First-principles data

According to r2SCAN+rVV10, a single Co adatom on the Cu_0.75Mg_0.25 top layer of Cu(111) (remark: the added element's arrangement is assumed) has an exchange-reaction energy with a surface atom of -0.224 eV.

At the r2SCAN+rVV10 level, Re_1 on W(100) (remark: the slab's magnetism may be an artefact) shows an exchange-reaction energy with a surface atom of 0.132 eV.

At the r2SCAN+rVV10 level, a single Al atom adsorbed on Au(111) at a biaxial strain of −1.5% shows an exchange-reaction energy with a surface atom of -0.408 eV.

According to r2SCAN+rVV10, a single Co adatom on Al(111) with Pt in a quarter of its top layer (remark: a lower site may have been missed; the adatom is metastable, as it's lower once it enters or rearranges the surface; functionals disagree on its spin; the added element's arrangement is assumed) has an exchange-reaction energy with a surface atom of -1.871 eV.